DFT results

Compound, System, Theory, Remark, Formation energy relative to 0.875 perovskite CaTiO3 + 0.125 perovskite KTaO3 [meV per formula unit]
8-formula-unit perovskite CaTiO3 supercell with 1 K for Ca and 1 Ta for Ti, "one special quasirandom structure, stress-free", HSE06 on r2SCAN+rVV10 geometries, not checked against measurements; the perovskite cell's tilts and polarity may come from its cation order, 79.5